Calculated properties

Compound	Space group	Case	Functional	Remark	Result
monoclinic Al$_{7}$BN$_{8}$	Cm	Si$_\text{i}$, ordered phase of the alloy	DD-RSH-CAM	a lower state may be missing; not converged with the cell's size; this method missed its lab check on levels	0–0 transition energy for hole capture starting from charge state +1 3.80 eV; relaxation energy for hole capture in charge state +1 1.00 eV; mean phonon energy ħω for hole capture at q = +1 103 meV; lower limit on the Huang–Rhys factor for hole capture by a center of charge +1 9.7; classical barrier ΔE$_{b}$ for non-radiative hole capture in the +1 charge state 1.96 eV; peak emission energy E$_{em}$ for hole capture at charge +1 (if radiative) 2.80 eV
YAG (yttrium aluminum garnet)	Ia$\bar{3}$d	Ir$_\text{Y}$	HSE06	-	ZPL (e⁻ capture at q = +1) 3.49 eV; structural relaxation energy after a defect of charge +1 captures an electron 1.53 eV; average vibrational quantum for electron capture by a centre of charge +1 70 meV; classical nonradiative multiphonon (NMP) barrier for electron capture in charge state +1 0.62 eV; peak emission energy E$_{em}$ for electron capture at charge +1 (if radiative) 1.95 eV; emission linewidth at 300 K for electron capture by the +1 charge state 0.83 eV
cubic ordered Ga$_{0.25}$Al$_{0.75}$P	P$\bar{4}$3m	K$_\text{Al}$, ordered phase of the alloy	HSE06	-	ZPL (e⁻ capture at q = 0) 1.25 eV; structural relaxation energy after a defect of charge 0 captures an electron 0.20 eV; average vibrational quantum for electron capture by a centre of charge 0 28 meV; classical nonradiative multiphonon (NMP) barrier for electron capture in charge state 0 1.36 eV; peak emission energy E$_{em}$ for electron capture at charge 0 (if radiative) 1.05 eV; emission linewidth at 300 K for electron capture by the 0 charge state 0.25 eV
cubic ordered Mg$_{0.125}$Zn$_{0.875}$Se	F$\bar{4}$3m	C$_\text{Mg}$, ordered phase of the alloy	DD-RSH-CAM	-	ZPL (e⁻ capture at q = +2) 1.91 eV; structural relaxation energy after a defect of charge +2 captures an electron 0.72 eV; average vibrational quantum for electron capture by a centre of charge +2 19 meV; lower-bound Huang-Rhys factor for capture of an electron by the defect with charge +2 37.6; classical nonradiative multiphonon (NMP) barrier for electron capture in charge state +2 0.49 eV; peak emission energy E$_{em}$ for electron capture at charge +2 (if radiative) 1.19 eV
ferroelectric LN	-	Sr$_\text{Li}$	DD-RSH-CAM	this method missed its lab check on levels	0–0 transition energy for hole capture starting from charge state 0 5.28 eV; relaxation energy for hole capture in charge state 0 0.98 eV; mean phonon energy ħω for hole capture at q = 0 89 meV; lower limit on the Huang–Rhys factor for hole capture by a center of charge 0 10.9; classical barrier ΔE$_{b}$ for non-radiative hole capture in the 0 charge state 4.74 eV; peak emission energy E$_{em}$ for hole capture at charge 0 (if radiative) 4.31 eV
cubic ordered Mg$_{0.75}$Cd$_{0.25}$Te	P$\bar{4}$3m	Pt$_\text{i}$, ordered phase of the alloy	r2SCAN+rVV10 with HSE06 band edges	a lower state may be missing	ZPL (e⁻ capture at q = +1) 2.03 eV; structural relaxation energy after a defect of charge +1 captures an electron 0.36 eV; average vibrational quantum for electron capture by a centre of charge +1 21 meV; lower-bound Huang-Rhys factor for capture of an electron by the defect with charge +1 17.4; classical nonradiative multiphonon (NMP) barrier for electron capture in charge state +1 1.92 eV; emission linewidth at 300 K for electron capture by the +1 charge state 0.33 eV
cubic ordered Mg$_{0.25}$Zn$_{0.75}$Se	P$\bar{4}$3m	Cr$_\text{Zn}$, ordered phase of the alloy	HSE06	this method missed its lab check on levels	ZPL (e⁻ capture at q = +1) 2.05 eV; structural relaxation energy after a defect of charge +1 captures an electron 0.42 eV; average vibrational quantum for electron capture by a centre of charge +1 25 meV; lower-bound Huang-Rhys factor for capture of an electron by the defect with charge +1 16.5; classical nonradiative multiphonon (NMP) barrier for electron capture in charge state +1 1.58 eV; peak emission energy E$_{em}$ for electron capture at charge +1 (if radiative) 1.63 eV
HfZrO4	P21	K on Hf's site, an ordered alloy	r2SCAN with HSE06 band edges + a polaron self-interaction correction	a charge may not be stable	ZPL (e⁻ capture at q = -2) 4.02 eV; structural relaxation energy after a defect of charge -2 captures an electron 1.39 eV; average vibrational quantum for electron capture by a centre of charge -2 62 meV; lower-bound Huang-Rhys factor for capture of an electron by the defect with charge -2 22.4; classical nonradiative multiphonon (NMP) barrier for electron capture in charge state -2 1.24 eV; emission linewidth at 300 K for electron capture by the -2 charge state 0.76 eV
cubic ordered Ga$_{0.875}$Al$_{0.125}$As	F$\bar{4}$3m	Pt$_\text{Ga}$, chemically ordered alloy, 4a site, 4 As neighbors, mean bond length 2.46 Å	r2SCAN with HSE06 band edges	-	0–0 transition energy for hole capture starting from charge state -1 0.82 eV; relaxation energy for hole capture in charge state -1 0.08 eV; emission linewidth at 300 K for hole capture by the -1 charge state 0.15 eV
rhombohedral perovskite LAO	-	Be$_\text{La}$	r2SCAN with HSE06 band edges + a polaron self-interaction correction	this method missed its lab check on levels	ZPL (e⁻ capture at q = 0) 4.41 eV; structural relaxation energy after a defect of charge 0 captures an electron 1.05 eV; average vibrational quantum for electron capture by a centre of charge 0 62 meV; lower-bound Huang-Rhys factor for capture of an electron by the defect with charge 0 16.8; classical nonradiative multiphonon (NMP) barrier for electron capture in charge state 0 2.71 eV; emission linewidth at 300 K for electron capture by the 0 charge state 0.66 eV
InAl3P4	P-43m	Re on Al's site, an ordered alloy	HSE06	-	ZPL (e⁻ capture at q = +1) 1.47 eV; structural relaxation energy after a defect of charge +1 captures an electron 0.11 eV; peak emission energy E$_{em}$ for electron capture at charge +1 (if radiative) 1.36 eV; emission linewidth at 300 K for electron capture by the +1 charge state 0.18 eV
stibnite antimony sulfide	-	Al$_\text{i}$	r2SCAN+rVV10 with HSE06 band edges	a lower state may be missing	ZPL (e⁻ capture at q = +2) 1.03 eV; structural relaxation energy after a defect of charge +2 captures an electron 0.84 eV
monoclinic ordered Sc$_{0.125}$Al$_{0.875}$N	Cm	Au$_\text{Sc}$, ordered phase of the alloy	DD-RSH-CAM	-	ZPL (e⁻ capture at q = 0) 3.25 eV; structural relaxation energy after a defect of charge 0 captures an electron 0.56 eV; average vibrational quantum for electron capture by a centre of charge 0 83 meV; classical nonradiative multiphonon (NMP) barrier for electron capture in charge state 0 3.18 eV; peak emission energy E$_{em}$ for electron capture at charge 0 (if radiative) 2.68 eV; emission linewidth at 300 K for electron capture by the 0 charge state 0.53 eV
tetragonal ordered AlSb$_{0.5}$As$_{0.5}$	P$\bar{4}$m2	Mn$_\text{Al}$, ordered phase of the alloy	DD-RSH-CAM	this method missed its lab check on levels	ZPL (e⁻ capture at q = 0) 1.03 eV; structural relaxation energy after a defect of charge 0 captures an electron 0.20 eV; average vibrational quantum for electron capture by a centre of charge 0 35 meV; lower-bound Huang-Rhys factor for capture of an electron by the defect with charge 0 5.7; classical nonradiative multiphonon (NMP) barrier for electron capture in charge state 0 0.88 eV; peak emission energy E$_{em}$ for electron capture at charge 0 (if radiative) 0.83 eV
anatase titania	I4$_{1}$/amd	Mo$_\text{Ti}$	HSE06	-	0–0 transition energy for hole capture starting from charge state +1 2.81 eV; relaxation energy for hole capture in charge state +1 0.97 eV; mean phonon energy ħω for hole capture at q = +1 86 meV; lower limit on the Huang–Rhys factor for hole capture by a center of charge +1 11.3; classical barrier ΔE$_{b}$ for non-radiative hole capture in the +1 charge state 0.87 eV; peak emission energy E$_{em}$ for hole capture at charge +1 (if radiative) 1.84 eV
triclinic ordered GeSe$_{0.75}$S$_{0.25}$	P$\bar{1}$	Mo$_\text{Ge}$, ordered alloy, Wyckoff position 2i with 1 S and 2 Se neighbors at an average distance of 2.53 Å	HSE06	-	0–0 transition energy for hole capture starting from charge state 0 0.75 eV; relaxation energy for hole capture in charge state 0 0.25 eV; mean phonon energy ħω for hole capture at q = 0 26 meV; lower limit on the Huang–Rhys factor for hole capture by a center of charge 0 9.8; classical barrier ΔE$_{b}$ for non-radiative hole capture in the 0 charge state 0.24 eV; peak emission energy E$_{em}$ for hole capture at charge 0 (if radiative) 0.49 eV
corundum-type gallium(III) oxide	-	K$_\text{Ga}$	DD-RSH-CAM	-	ZPL (e⁻ capture at q = -1) 3.01 eV; structural relaxation energy after a defect of charge -1 captures an electron 1.51 eV; average vibrational quantum for electron capture by a centre of charge -1 69 meV; lower-bound Huang-Rhys factor for capture of an electron by the defect with charge -1 21.9; classical nonradiative multiphonon (NMP) barrier for electron capture in charge state -1 0.37 eV; peak emission energy E$_{em}$ for electron capture at charge -1 (if radiative) 1.49 eV